Relaxed structures from a DFT study of Ni on Ga's site at the Ga core of the 90° Shockley partial in GaP (F-43m)

They can include metastable forms and reference structures, such as a clean host or a free molecule. Learned potentials proposed many of the starting structures, and made any amorphous part.

The defect in the dipole's cell (Ga287NiP288, charge +2, net moment 1 μB), relaxed in r2SCAN:
576
Lattice="18.8726 -18.9398 0.0166 21.1277 18.9398 -0.0294 0 0 15.4207" pbc="T T T"
P 15.076 -13.016 0.009
Ga 17.308 -12.224 0.01
P 10.558 -9.868 0.021
P 17.277 -9.858 0.007
Ga 19.508 -9.073 0.005
P 19.543 -6.708 0.004
P 26.159 -6.708 0.002
Ga 28.377 -5.955 0.021
Ga 8.293 -5.869 0.016
Ga 21.772 -5.916 0.001
P 28.44 -3.589 0.016
P 8.24 -3.489 0.017
P 21.891 -3.549 -0.002
Ga 3.688 -2.755 0.01
P 3.403 -0.391 0.021
Ga 7.798 0.476 0.043
Ga 13.762 0.611 0.018
P 34.087 2.712 0.001
P 7.353 2.809 0.002
P 20.317 2.759 -0.009
Ga 15.977 3.599 -0.006
Ga 22.567 3.565 -0.01
Ga 36.315 3.561 -0.015
P 16.046 5.939 0.003
P 22.677 5.925 -0.004
P 29.429 5.859 0.032
Ga 18.266 6.714 -0.004
Ga 24.922 6.706 0.001
Ga 31.677 6.677 0
P 11.672 9.063 -0.004
P 18.29 9.068 0.002
P 24.962 9.076 -0.002
Ga 13.881 9.821 0.027
Ga 20.505 9.866 -0.007
Ga 27.2 9.869 0.009
P 20.474 12.229 -0.011
P 27.189 12.247 -0.005
Ga 16.055 12.948 -0.008
Ga 22.692 13.022 -0.014
P 22.594 15.386 -0.026
Ga 18.135 16.149 -0.024
Ga 29.414 3.47 0.087
P 13.857 12.165 0.069
Ga 30.664 -2.89 0.224
P 31.268 -0.598 0.749
P 33.338 -0.599 1.638
P 11.767 -3.471 1.835
Ga 10.63 0.643 1.806
P 16.338 -16.171 1.928
Ga 18.556 -15.371 1.931
P 18.435 -13.014 1.932
P 25.041 -12.967 1.917
Ga 13.916 -12.259 1.938
Ga 20.651 -12.224 1.93
P 13.909 -9.87 1.933
P 20.615 -9.864 1.93
P 27.217 -9.84 1.919
Ga 16.154 -9.076 1.937
Ga 22.827 -9.069 1.928
Ga 29.439 -9.127 1.932
P 29.434 -6.796 1.937
P 16.192 -6.699 1.938
P 22.856 -6.71 1.927
P 9.45 -6.648 1.943
Ga 11.708 -5.861 1.892
Ga 18.44 -5.919 1.932
Ga 25.071 -5.931 1.926
P 18.56 -3.551 1.932
P 25.163 -3.57 1.921
P 4.854 -3.522 1.947
Ga 33.758 -2.921 1.931
Ga 14.087 -2.76 1.902
Ga 20.812 -2.752 1.921
Ga 27.379 -2.82 1.936
P 27.701 -0.46 1.866
P 21.12 -0.397 1.899
Ga 16.769 0.409 1.922
Ga 23.393 0.407 1.853
Ga 37.784 0.411 1.877
P 4.085 2.765 1.92
P 17.007 2.762 1.923
P 23.685 2.759 1.907
P 10.48 2.937 1.896
Ga 32.843 3.428 1.93
Ga 25.971 3.521 1.916
Ga 6.239 3.633 1.905
Ga 19.242 3.559 1.919
P 32.795 5.831 1.919
P 19.348 5.917 1.924
P 26.049 5.894 1.922
P 12.747 5.98 1.928
Ga 14.967 6.714 1.939
Ga 21.575 6.717 1.923
Ga 8.357 6.768 1.884
P 21.614 9.081 1.923
P 28.333 9.058 1.937
Ga 17.187 9.843 1.931
Ga 23.843 9.874 1.923
P 17.154 12.197 1.929
P 23.824 12.243 1.917
Ga 19.354 13.003 1.917
Ga 26.055 13.047 1.922
P 19.249 15.363 1.902
Ga 21.444 16.169 1.897
P 21.151 18.533 1.876
Ga 9.438 -9.047 1.952
Ga 31.631 -6.051 2.04
Ga 7.088 -2.678 1.967
P 14.491 -0.401 1.952
Ga 4.508 0.419 1.955
Ga 12.7 3.65 1.958
Ga 28.307 6.666 1.963
P 14.981 9.055 1.95
P 6.828 -0.308 2.051
P 30.49 2.652 2.065
P 31.592 -3.713 2.173
Ga 29.857 0.364 2.374
P 11.328 -0.408 3.727
Ga 26.59 0.384 3.745
Ga 34.319 0.386 3.71
P 12.815 -6.652 3.848
P 21.884 -3.555 3.849
Ga 24.111 -2.765 3.845
Ga 10.719 -2.725 3.811
P 3.335 -0.403 3.831
P 24.375 -0.407 3.818
P 36.624 -0.412 3.75
Ga 1.098 0.404 3.822
Ga 20.043 0.405 3.844
P 34.061 2.734 3.834
P 20.326 2.759 3.843
Ga 36.311 3.55 3.821
Ga 22.576 3.557 3.837
P 22.686 5.922 3.845
P 9.451 6.056 3.821
Ga 24.93 6.709 3.847
P 24.973 9.084 3.847
P 20.464 12.218 3.844
P 27.218 12.279 3.847
Ga 22.679 13.011 3.84
P 22.568 15.372 3.828
Ga 18.137 16.171 3.821
P 19.657 -16.177 3.859
Ga 21.856 -15.374 3.865
P 15.073 -13.026 3.861
P 21.747 -13.019 3.86
Ga 17.308 -12.232 3.86
Ga 23.944 -12.217 3.86
P 10.559 -9.878 3.874
P 17.279 -9.865 3.86
P 23.907 -9.869 3.857
Ga 19.509 -9.078 3.858
Ga 26.111 -9.096 3.851
Ga 12.794 -9.046 3.86
P 26.116 -6.76 3.855
P 19.544 -6.712 3.857
Ga 28.337 -6.082 3.862
Ga 15.077 -5.887 3.864
Ga 21.77 -5.918 3.854
Ga 8.333 -5.802 3.876
P 28.33 -3.763 3.85
P 34.851 -3.617 3.874
P 15.169 -3.507 3.872
P 8.346 -3.382 3.878
Ga 3.649 -2.764 3.858
Ga 17.46 -2.75 3.857
P 17.762 -0.394 3.885
Ga 13.518 0.437 3.925
P 27.066 2.713 3.869
P 13.742 2.783 3.851
P 7.266 2.904 3.856
Ga 15.959 3.562 3.862
Ga 9.426 3.743 3.857
P 16.041 5.914 3.863
P 29.423 5.852 3.917
Ga 18.258 6.701 3.854
Ga 31.678 6.665 3.855
Ga 11.669 6.76 3.858
P 11.668 9.09 3.857
P 18.286 9.056 3.854
Ga 13.889 9.812 3.886
Ga 20.498 9.858 3.85
Ga 27.215 9.888 3.858
P 13.874 12.146 3.925
Ga 16.056 12.965 3.863
Ga 29.399 3.464 3.984
Ga 30.447 -2.918 4.102
Ga 7.734 0.604 4.093
P 29.876 -0.612 4.645
Ga 9.914 0.612 5.254
P 27.797 -0.603 5.51
P 33.435 -0.465 5.686
Ga 37.751 0.4 5.695
P 10.512 2.853 5.706
P 21.149 18.541 5.724
P 16.312 -16.179 5.783
Ga 18.537 -15.382 5.788
P 18.425 -13.022 5.791
P 25.034 -12.969 5.802
Ga 13.951 -12.221 5.792
Ga 20.642 -12.231 5.791
P 20.607 -9.87 5.789
P 13.926 -9.846 5.787
P 27.214 -9.831 5.785
Ga 9.438 -9.051 5.801
Ga 16.167 -9.064 5.786
Ga 22.82 -9.077 5.786
Ga 29.435 -9.106 5.803
P 29.433 -6.772 5.809
P 9.448 -6.654 5.8
P 16.202 -6.694 5.783
P 22.845 -6.721 5.785
Ga 25.06 -5.956 5.785
Ga 18.447 -5.915 5.783
Ga 11.703 -5.847 5.795
P 4.803 -3.564 5.782
P 18.565 -3.55 5.779
P 25.13 -3.604 5.781
P 11.757 -3.453 5.806
Ga 27.342 -2.911 5.761
Ga 20.814 -2.752 5.777
Ga 33.742 -2.83 5.787
Ga 7.015 -2.713 5.785
Ga 14.073 -2.692 5.824
P 6.48 -0.392 5.822
P 21.107 -0.397 5.777
Ga 4.294 0.401 5.803
Ga 16.666 0.406 5.835
Ga 23.354 0.417 5.76
P 4.057 2.766 5.784
P 17.016 2.755 5.786
P 23.663 2.766 5.775
Ga 19.245 3.55 5.775
Ga 25.935 3.546 5.771
Ga 32.927 3.536 5.802
Ga 6.22 3.627 5.798
Ga 12.711 3.607 5.781
P 19.351 5.911 5.779
P 26.036 5.911 5.783
P 32.846 5.903 5.78
P 12.749 5.952 5.77
Ga 14.963 6.708 5.794
Ga 21.576 6.707 5.774
Ga 28.292 6.689 5.819
Ga 8.352 6.776 5.762
P 14.981 9.051 5.81
P 21.61 9.069 5.776
P 28.326 9.071 5.792
Ga 17.19 9.835 5.783
Ga 23.837 9.856 5.774
P 17.161 12.186 5.78
P 23.805 12.221 5.767
Ga 19.354 13.009 5.77
Ga 26.03 13.015 5.768
P 19.245 15.372 5.754
Ga 21.441 16.176 5.754
Ga 31.641 -6.038 5.864
P 31.611 -3.697 5.947
P 14.375 -0.335 5.946
P 30.688 2.7 5.924
Ga 31.293 0.407 6.226
P 9.745 -0.392 7.381
Ga 10.395 -2.682 7.632
P 24.528 -0.404 7.623
Ga 26.841 0.389 7.578
Ga 34.551 0.37 7.57
Ga 9.472 3.664 7.636
P 19.648 -16.179 7.722
Ga 21.847 -15.375 7.725
P 15.077 -13.018 7.723
P 21.751 -13.015 7.722
Ga 17.309 -12.226 7.721
Ga 23.944 -12.189 7.723
P 10.559 -9.87 7.73
P 17.278 -9.86 7.717
P 23.922 -9.839 7.718
Ga 12.799 -9.056 7.719
Ga 19.508 -9.073 7.716
Ga 26.133 -9.056 7.714
P 12.834 -6.671 7.708
P 19.544 -6.707 7.713
P 26.158 -6.705 7.716
Ga 28.377 -5.956 7.731
Ga 8.262 -5.898 7.724
Ga 15.093 -5.904 7.715
Ga 21.771 -5.914 7.712
P 28.442 -3.589 7.725
P 34.844 -3.643 7.702
P 8.177 -3.534 7.717
P 15.208 -3.537 7.715
P 21.89 -3.548 7.705
Ga 3.661 -2.762 7.72
Ga 17.48 -2.758 7.713
Ga 24.121 -2.752 7.701
P 17.783 -0.405 7.728
P 36.763 -0.42 7.658
Ga 1.072 0.399 7.724
Ga 7.561 0.39 7.732
Ga 20.029 0.405 7.702
P 27.103 2.733 7.673
P 34.088 2.711 7.713
P 7.331 2.773 7.683
P 20.318 2.758 7.709
P 13.805 2.882 7.709
Ga 15.996 3.613 7.711
Ga 22.565 3.561 7.704
Ga 36.315 3.559 7.698
P 22.674 5.92 7.708
P 29.429 5.858 7.742
P 9.454 5.996 7.667
P 16.069 5.952 7.717
Ga 11.666 6.736 7.692
Ga 18.277 6.725 7.708
Ga 24.918 6.699 7.712
Ga 31.678 6.676 7.709
P 11.668 9.067 7.701
P 18.297 9.076 7.712
P 24.953 9.065 7.708
Ga 13.88 9.824 7.737
Ga 20.507 9.868 7.704
Ga 27.189 9.852 7.719
P 20.469 12.228 7.699
P 27.164 12.222 7.702
Ga 16.056 12.95 7.703
Ga 22.684 13.017 7.696
P 22.575 15.378 7.685
Ga 18.138 16.151 7.688
P 3.329 -0.403 7.775
Ga 29.414 3.47 7.796
P 13.857 12.168 7.779
Ga 30.665 -2.89 7.934
Ga 13.333 0.59 7.93
P 31.271 -0.598 8.458
Ga 11.092 0.618 8.971
P 33.339 -0.6 9.349
P 11.741 -3.398 9.536
P 10.551 2.869 9.527
P 16.335 -16.173 9.647
P 18.433 -13.014 9.648
P 25.05 -12.993 9.634
Ga 20.648 -12.223 9.647
P 13.91 -9.872 9.647
P 20.614 -9.863 9.643
P 27.218 -9.852 9.633
Ga 16.155 -9.079 9.646
Ga 22.826 -9.066 9.644
Ga 29.438 -9.128 9.641
P 29.433 -6.797 9.647
P 16.196 -6.705 9.645
P 22.856 -6.708 9.639
P 9.451 -6.648 9.644
Ga 18.443 -5.922 9.642
Ga 25.071 -5.929 9.639
Ga 11.698 -5.806 9.603
P 18.567 -3.555 9.642
P 25.163 -3.568 9.631
Ga 33.758 -2.922 9.642
Ga 20.816 -2.752 9.632
Ga 27.379 -2.82 9.645
Ga 14.088 -2.7 9.619
P 27.7 -0.46 9.573
P 21.136 -0.398 9.607
Ga 23.402 0.408 9.562
Ga 37.779 0.41 9.607
P 4.088 2.762 9.633
P 17.015 2.757 9.642
P 23.687 2.759 9.62
Ga 32.842 3.428 9.641
Ga 25.972 3.521 9.627
Ga 6.259 3.597 9.595
Ga 19.239 3.556 9.638
Ga 12.708 3.704 9.594
P 32.794 5.831 9.629
P 19.35 5.915 9.637
P 26.049 5.894 9.634
P 12.762 6.021 9.633
Ga 14.979 6.732 9.64
Ga 21.573 6.714 9.636
Ga 8.367 6.751 9.598
P 21.61 9.077 9.634
P 28.333 9.057 9.647
Ga 17.193 9.852 9.641
Ga 23.838 9.867 9.634
P 17.157 12.204 9.641
P 23.813 12.234 9.627
Ga 19.356 13.005 9.63
Ga 26.042 13.031 9.63
P 19.249 15.365 9.617
Ga 21.444 16.169 9.615
P 21.144 18.532 9.624
Ga 18.552 -15.372 9.652
Ga 13.915 -12.26 9.651
Ga 9.44 -9.045 9.66
P 4.828 -3.541 9.652
Ga 7.058 -2.719 9.677
P 14.518 -0.373 9.714
Ga 4.464 0.412 9.693
Ga 16.749 0.401 9.674
Ga 28.308 6.666 9.674
P 14.988 9.07 9.66
Ga 31.631 -6.051 9.75
P 6.772 -0.354 9.793
P 30.489 2.653 9.775
P 31.592 -3.713 9.883
Ga 29.857 0.364 10.082
P 10.935 -0.229 11.248
Ga 34.312 0.386 11.424
P 12.811 -6.636 11.547
Ga 10.657 -2.604 11.496
P 24.382 -0.405 11.529
P 36.614 -0.414 11.47
Ga 26.594 0.385 11.455
P 34.058 2.734 11.547
P 13.695 2.792 11.526
P 7.352 2.872 11.536
Ga 36.308 3.549 11.536
Ga 9.529 3.671 11.496
P 9.475 6.005 11.517
P 22.576 15.373 11.544
Ga 18.136 16.17 11.536
P 19.671 -16.176 11.576
Ga 21.873 -15.375 11.578
P 15.072 -13.027 11.573
P 21.754 -13.02 11.574
Ga 17.305 -12.232 11.572
Ga 23.953 -12.226 11.567
P 10.558 -9.875 11.583
P 17.279 -9.867 11.571
P 23.912 -9.875 11.568
Ga 19.508 -9.078 11.57
Ga 26.115 -9.101 11.562
Ga 12.79 -9.035 11.565
P 26.116 -6.764 11.566
P 19.546 -6.714 11.567
Ga 28.337 -6.084 11.574
Ga 15.08 -5.894 11.568
Ga 21.77 -5.917 11.565
Ga 8.33 -5.822 11.576
P 28.329 -3.764 11.561
P 21.887 -3.555 11.559
P 34.85 -3.618 11.587
P 15.175 -3.524 11.565
P 8.338 -3.418 11.57
Ga 3.662 -2.77 11.578
Ga 17.467 -2.758 11.566
Ga 24.114 -2.763 11.555
P 3.37 -0.406 11.595
P 17.826 -0.408 11.583
Ga 1.118 0.406 11.563
Ga 20.083 0.405 11.559
Ga 13.287 0.456 11.555
P 27.068 2.714 11.58
P 20.331 2.76 11.559
Ga 15.923 3.553 11.553
Ga 22.58 3.559 11.552
P 16.032 5.909 11.568
P 22.687 5.923 11.558
P 29.424 5.854 11.628
Ga 18.25 6.698 11.562
Ga 24.931 6.709 11.559
Ga 31.678 6.667 11.565
Ga 11.671 6.767 11.558
P 11.667 9.095 11.569
P 18.285 9.054 11.565
P 24.972 9.082 11.558
Ga 13.889 9.813 11.595
Ga 20.497 9.857 11.562
Ga 27.213 9.884 11.567
P 13.874 12.146 11.636
P 20.466 12.219 11.557
P 27.214 12.272 11.554
Ga 16.056 12.965 11.575
Ga 22.682 13.012 11.554
Ga 7.899 0.591 11.694
Ga 29.399 3.465 11.694
Ga 30.446 -2.919 11.812
P 29.875 -0.612 12.355
Ni 10.06 0.553 13.082
P 27.798 -0.604 13.221
P 33.428 -0.466 13.397
Ga 37.749 0.402 13.408
P 10.463 2.738 13.408
Ga 12.622 3.591 13.429
P 21.147 18.539 13.441
P 16.316 -16.178 13.494
Ga 18.543 -15.381 13.498
P 18.426 -13.021 13.501
P 25.059 -12.986 13.499
Ga 13.948 -12.22 13.5
Ga 20.643 -12.231 13.5
P 20.608 -9.87 13.499
P 13.925 -9.845 13.49
P 27.223 -9.847 13.489
Ga 16.167 -9.067 13.496
Ga 22.82 -9.077 13.492
Ga 29.438 -9.108 13.515
Ga 9.44 -9.047 13.512
P 29.433 -6.774 13.522
P 16.204 -6.7 13.489
P 22.845 -6.721 13.494
P 9.451 -6.649 13.506
Ga 25.06 -5.956 13.493
Ga 18.449 -5.921 13.493
Ga 11.697 -5.822 13.485
P 18.572 -3.557 13.487
P 25.131 -3.604 13.491
P 4.845 -3.542 13.498
P 11.735 -3.417 13.476
Ga 27.342 -2.911 13.471
Ga 20.821 -2.755 13.488
Ga 33.739 -2.831 13.498
Ga 7.082 -2.73 13.491
Ga 14.061 -2.746 13.506
P 6.755 -0.368 13.537
P 14.392 -0.381 13.472
P 21.131 -0.401 13.492
Ga 4.46 0.417 13.504
Ga 16.716 0.409 13.479
Ga 23.37 0.418 13.475
P 4.11 2.769 13.484
P 16.994 2.76 13.484
P 23.669 2.768 13.487
Ga 25.939 3.549 13.483
Ga 32.924 3.537 13.513
Ga 6.284 3.606 13.488
Ga 19.238 3.553 13.483
P 12.731 5.938 13.478
P 19.347 5.913 13.488
P 26.039 5.914 13.494
P 32.844 5.904 13.491
Ga 14.948 6.695 13.493
Ga 21.576 6.71 13.485
Ga 28.294 6.692 13.53
Ga 8.377 6.754 13.451
P 14.975 9.042 13.519
P 21.613 9.074 13.487
P 28.329 9.075 13.503
Ga 17.185 9.829 13.492
Ga 23.843 9.864 13.486
P 17.16 12.181 13.491
P 23.82 12.233 13.48
Ga 19.354 13.007 13.482
Ga 26.051 13.029 13.48
P 19.249 15.371 13.467
Ga 21.447 16.175 13.468
Ga 31.64 -6.039 13.576
P 30.687 2.701 13.635
P 31.609 -3.699 13.659
Ga 31.288 0.407 13.938
P 10.195 -0.276 15.197
P 24.532 -0.405 15.34
Ga 26.844 0.389 15.292
Ga 34.545 0.371 15.277
Ga 9.496 3.677 15.311
P 19.669 -16.176 15.422
Ga 21.871 -15.376 15.425
P 21.76 -13.016 15.424
Ga 23.952 -12.19 15.414
P 23.925 -9.84 15.418
Ga 12.799 -9.059 15.42
Ga 26.136 -9.059 15.414
P 12.832 -6.674 15.398
Ga 15.093 -5.916 15.418
P 34.842 -3.645 15.411
P 15.209 -3.545 15.409
Ga 17.484 -2.765 15.414
Ga 24.122 -2.752 15.412
Ga 10.483 -2.655 15.379
P 17.785 -0.408 15.404
P 36.754 -0.423 15.363
Ga 1.117 0.404 15.407
Ga 20.038 0.406 15.4
P 27.105 2.733 15.385
P 13.719 2.899 15.403
P 9.463 6.003 15.383
Ga 11.671 6.733 15.404
